DFT results

With DFT (PBE), we obtain for tetragonal ZrTiN2 (P4/mmm) a ΔEf of -1.7 eV/atom.

With DFT-LDA, we obtain for cubic TiAg3(111) surface (Pm-3m) (t_film = 7.1 Å) (remark: doubtful: it includes the strain energy of another functional's geometry) a surface energy per unit area of 1.4 J/m^2.

With DFT (PBE), we obtain for cubic NaBiSe2 (Fd-3m) a ΔEf of -0.7 eV/atom.

With rSCAN, we obtain for Bi_Zr in t-ZrO2 (substituted fraction x = 1/8) a net spin magnetic moment per cell of 1 μ_B and a largest on-site spin moment of 0.131 μ_B.

With PBE+D3, we obtain for neutral Va_N (site 6 of 8) in monoclinic GeSi5N8 (Pm) (supercell size: 28 atoms, reference: pure elements) (remark: doubtful: it includes the strain energy of another functional's geometry) a defect formation energy of 5.4 eV.

With SevenNet-0 (machine-learned potential), we obtain for Ba4HfZrSn2O12 (I4/mmm) a mean atomic volume of 15 Å^3/atom.

Calculations on a 2D sheet of Ga6Te3Se2S with DFT (PBE) yield an ω_max(Γ) of the simulation cell of 280.8 cm^-1.

Calculations on orthorhombic HfTi3N2 (Pmn21) with SCAN (remark: doubtful: it includes the strain energy of another functional's geometry) yield a ΔEf of -1.5 eV/atom.

Calculations on a 2D sheet of SnSTe with PBE+D3(BJ) yield an electronic density of states near the Fermi level (within about 0.4 eV) of 0.263 states/eV per atom.

Calculations on orthorhombic Ti2Ni2GeSi(100) surface (Pmn21) (t_film = 3.6 Å) with DFT-LDA yield an IP of 4.7 eV.

Calculations on tetragonal Si2CGe (P-4m2) with DFT (PBE) yield an electronic density of states near the Fermi level (within about 0.4 eV) of 0.178 states/eV per atom.

With DFT (PBEsol), we obtain for the (001) surface of Cu3Al2 (C2/m) (4.2 Å film) a theoretical Eg of 0.0 eV. In experiments on bulk Cu3Al2 (δ), the band gap is 0 eV (metallic, no gap).

Calculations on rhombohedral Li2Zn2PAs(11-20) surface (R3m) (t_film = 8.3 Å) with PET-OMat-S (machine-learned potential) yield a surface energy per unit area of 0.5 J/m^2.

Calculations on luzonite-type InGa3P4 (P-43m) with MACE-MPA-0 (machine-learned potential) yield a K0 of 78 GPa.

With hybrid DFT (HSE06), we obtain for the (010) surface of GeSc2SeTe3 (Imm2) (5.8 Å film) a theoretical minimum direct band gap of 1.735 eV.

With HSE06@PBE, we obtain for a film, in (100) orientation, of In3PAsSb (film thickness ca. 9 Å, Miller indices {100} in the underlying tetragonal lattice, Bi substitution at the outermost As positions) a theoretical Eg of 0.7 eV.